Computed values

Ba2RhPtIn4 (Amm2, orthorhombic); r2SCAN meta-GGA; resistivity times mean free path along worst axis: 23.9 ×10⁻¹⁶ Ω m²
manganese selenide (P63mc, hexagonal); r2SCAN meta-GGA; elastic constant (C11): 70.9 GPa; elastic constant (C12): 42.6 GPa; elastic constant (C13): 40.1 GPa; elastic constant (C33): 82.6 GPa; elastic constant (C44): 12.6 GPa